| crystal | system | functional | remark | result |
|---|---|---|---|---|
| (111) surface of silicon with every outermost atom terminated by a single hydrogen atom | etch step (*Si)GeHCl2 + HCl(g) → *SiH + GeHCl3(g) (HCl breaking the last Ge-Si back bond), cell area 1.15 nm² | RPBE//r2SCAN+rVV10 | not checked against measurements | initial-state adsorption energy E_ad (negative for binding) 0.03 eV; overall reaction energy (isolated reactants to isolated products) -0.45 eV; reaction energy from separated reactants to adsorbed products -0.31 eV; desorption energy of the gas-phase product -0.14 eV |
| amorphous SiO2 surface with an OH density of 4.1 nm⁻² | etch step (*O)SiF3 + HCl(g) → *OH + SiClF3(g) (HCl breaking the last Si-O back bond; once the site has reacted with 1 HF), one Si at the site coordinated before the step to F at 1.56, 1.57 and 1.57 Å and O at 1.59 Å, 1.45 nm² simulation cell | RPBE//r2SCAN+rVV10 | not checked against measurements; one patch of a glass that a learned potential made; one site of one small amorphous model; the surface is metastable, as it has a lower form | binding energy of the reactant on the surface before reaction (negative if bound) 0.01 eV; overall reaction energy, separated reactants to separated products -0.04 eV; overall reaction energy at the most favorable site found, separated reactants to separated products -0.08 eV; reaction energy from the separated reactants to the adsorbed products, before desorption 0.28 eV; desorption energy (E_des) of the gas-phase product -0.31 eV |
| H-terminated Si0.5Ge0.5(100)-(2×1) with one H per dimer atom | etch step (*GeH)(*Si)2SiH + HF(g) → (*Si)2SiHF + *GeH2 (HF breaking the Si-Ge dimer bond), silicon atom with starting bonds of 1.49 Å to hydrogen, 2.35 and 2.36 Å to silicon and 2.46 Å to germanium, losing the 2.46 Å bond, 1.22 nm² simulation cell | RPBE//r2SCAN+rVV10 | not checked against measurements; one random arrangement of the alloy | initial-state adsorption energy E_ad (negative for binding) 0.03 eV; energy of reaction (infinitely separated reactants to product) -0.72 eV |